C24H24I2S2Si2 (space group P-1) by r2SCAN+rVV10 → conduction-band effective mass 6.20 m_0
Cu₂KRb₃P₂ (space group Pm) by r2SCAN+rVV10 shifted to the HSE06 gap → refractive index in the long-wavelength limit 2.41, high-frequency dielectric constant 5.79, refractive index at 589 nm 2.80, long-wavelength birefringence 0.344, Δn at 589 nm 0.655, direct-transition absorption onset at α = 1 × 10⁴ cm⁻¹ 2.27 eV